Computed values

Within DFT (r2SCAN), Sr3MoO6 [P21/c] (-1% biaxial strain in the (100) plane) is found to have a conduction-band effective mass of 1.07 m₀.
CsAg2AuS2 [C2/c] was studied in DFT (r2SCAN), where its conduction-band effective mass equals 0.48 m₀.
Cs2Rb2Mg4Sb3As [I4mm] was studied in DFT (r2SCAN), where its conduction-band effective mass equals 0.32 m₀.
Li2SnF6 [R3] (on the lattice of Li2PbF6) was studied in DFT (PBEsol), where its conduction-band effective mass equals 0.86 m₀.
NaLa2TaO6 [P21/c] was studied in DFT (PBEsol), where its conduction-band effective mass equals 2.41 m₀.
Within vdW-DF2, SrPbSnO4 [Cmcm] is found to have a conduction-band effective mass of 0.42 m₀.
Within DFT (r2SCAN), Mg7MnO8 [P4/mmm] (remark: doubtful) is found to have a conduction-band effective mass of 0.55 m₀.
Within DFT (r2SCAN), Mg3Hg2SeTe4 [R3m] (+1% biaxial strain in the (0001) plane) is found to have a conduction-band effective mass of 0.08 m₀.
Ag2MgCl2Br2 [Cmmm] was studied in hybrid DFT (HSE06), where its conduction-band effective mass equals 0.31 m₀.
Within optB88-vdW, Bi2YS4Cl [C2/m] is found to have a conduction-band effective mass of 0.28 m₀.
Within DFT-LDA, SnBr2 [Pnma] (+3% uniaxial strain along [001], other dimensions held) is found to have a conduction-band effective mass of 0.45 m₀.
La2Te2S [R-3m] (-1.5% biaxial strain in the (0001) plane) was studied in r2SCAN+D3(BJ), where its conduction-band effective mass equals 0.52 m₀.
Within DFT-LDA, C10H18Br2N4Te2Sn [P-1] (remark: doubtful) is found to have a conduction-band effective mass of 1.56 m₀.
Within DFT-LDA, GeFBr [P21/m] (on the lattice of SnFBr) is found to have a conduction-band effective mass of 0.73 m₀.
Within HLE17, Mg4SSe2Te [C222] (C222 order) is found to have a conduction-band effective mass of 0.26 m₀.
Within r2SCAN+D3(BJ), SbCl5 [P2_1/c] (at 4 GPa) (remark: doubtful: two programs disagree under rVV10) is found to have a conduction-band effective mass of 2.11 m₀.
Within DFT-LDA, CsRbH2 [P4/mmm] (remark: doubtful) is found to have a conduction-band effective mass of 0.37 m₀.
Within DFT-LDA, AuS2Cl [C2221] is found to have a conduction-band effective mass of 0.31 m₀.
Sr2AuBiO6 [C2/m] was studied in PBEsol+D3(BJ), where its conduction-band effective mass equals 0.64 m₀.
Within DFT (r2SCAN), CdPtF6 [P-31c] is found to have a conduction-band effective mass of 1.62 m₀.
Within mBEEF, MgAgAlSe3 [Cm] is found to have a conduction-band effective mass of 0.21 m₀.
Within DFT (r2SCAN), SnGa4O7 [Pc] is found to have a conduction-band effective mass of 0.67 m₀.
NaHg2GaS4 [I-42m] (+2.25% biaxial strain in the (001) plane) was studied in DFT (PBEsol), where its conduction-band effective mass equals 0.11 m₀.
Within DFT (r2SCAN), Ti3Pt3Ge2Si [Imm2] (remark: doubtful) is found to have a conduction-band effective mass of 0.56 m₀.